Calculated properties

compound & case & functional & remark & result \\
\hline
P42/nmc-phase HfO$_2$ whose cation sites are 6.25% Er and whose O sites are 1.56% vacant, the vacancies compensating the dopant & σ = 0, single SQS configuration, Hf$_{30}$Er$_2$O$_{63}$ & HSE06 on r2SCAN+rVV10 geometries & not checked against measurements; 4f levels left out & calculated VBM–CBM gap (counting any defect levels) 6.07 eV \\
a shorted capacitor of wurtzite Al0.67Sc0.33N (0001) between RuO2-ended SrRuO3(001) electrodes & 8 cation planes thick, ordered alloy with zigzag chains of the rarer cation, cubic perovskite SrRuO3 strained to fit the film, single domain, at the interface that the polarization points toward & r2SCAN+rVV10 & not checked against measurements; the electrode is strained by up to 6.2%; an electrode reconstructed; an interface reacted & d(outermost film cations–first electrode plane) 1.70 Å; first-layer buckling of the electrode 2.86 Å; QTAIM charge per unit area on the closer half of the electrode -6.62 e/nm²; mean N Bader charge (outermost N sites of the film) -2.02 e; Δz$_{max}$ of the film's N beyond its outermost cations 1.92 Å \\